Q: What does r2SCAN+rVV10 give for m-phase Hf0.5Zr0.5O2 (P21/c) containing lanthanum at 3.12% and phosphorus at 3.12% of all cations (0 GPa, Hf15Zr15LaPO64 quasirandom supercell, single configuration)?
A: The P effective coordination number is 4.0, the mean interatomic distance from P to its bonded neighbors is 1.560 Å, the O effective coordination number is 3.2 and the mean interatomic distance from O to its bonded neighbors is 2.096 Å.